## cubic PaDyO$_{4}$ (No. 227)
r²SCAN results
density: 9.78 g/cm³
energy above competing phases: 27 meV/atom

## trigonal Ag$_{6}$Ba$_{5}$C$_{32}$ (No. 164)
r2SCAN+rVV10 results
density: 4.55 g/cm³
energy above competing phases: 28 meV/atom
cohesive energy: 6.54 eV/atom
states at Fermi level: 0.20 per eV per atom

## tetragonal Ni$_{4}$DyAs$_{2}$ (No. 136)
r²SCAN results
density: 9.40 g/cm³
energy above competing phases: 5 meV/atom
states at Fermi level: 0.72 per eV per atom

## orthorhombic Zn$_{4}$K$_{4}$H$_{6}$Te$_{3}$ (No. 36)
r2SCAN+rVV10 results
density: 3.55 g/cm³
energy above competing phases: 79 meV/atom
cohesive energy: 2.33 eV/atom

## cubic PbPd$_{2}$Mg (No. 225)
r²SCAN results
density: 10.39 g/cm³
energy above competing phases: 38 meV/atom
cohesive energy: 3.65 eV/atom
states at Fermi level: 0.40 per eV per atom

## triclinic Ta$_{2}$Ru$_{2}$LaSr$_{3}$O$_{12}$ (No. 2)
r²SCAN results
density: 7.58 g/cm³
cohesive energy: 6.41 eV/atom
states at Fermi level: 0.155 per eV per atom

## orthorhombic Ga$_{2}$Rh$_{2}$Ca (No. 70)
r²SCAN results
density: 6.67 g/cm³
energy above competing phases: 22 meV/atom
cohesive energy: 4.48 eV/atom
states at Fermi level: 0.08 per eV per atom

## monoclinic GaCd$_{7}$Mg$_{23}$CuO$_{32}$ (No. 8)
r2SCANh results
density: 4.09 g/cm³